Mo4Se5Te3 (space group Pm), -0.5% biaxial strain in the (001) plane by r2SCAN+D3(BJ)-ATM -> lowest optical phonon at the zone centre (negative if imaginary) 22.20 cm⁻¹
Mg6SnZnSe8 (space group C2/m, No. 12), -1% biaxial strain in the (001) plane by PBE+D3(BJ) -> calculated smallest direct gap 1.372 eV